DFT results

extra O atom at an interstitial site near the amorphous ZrO2/amorphous Al2O3 interface, charge-dependent bonding (+2: 2 Al + 1 O, -2: 3 Al), 2.6 Å within a-Al2O3 from interface 2 by HSE06 (remark: one site in one model; the defect moves or rebonds away from this site; its depth differs with its charge; this method missed its lab check) → effective correlation energy U_eff at charge state 0 1.33 eV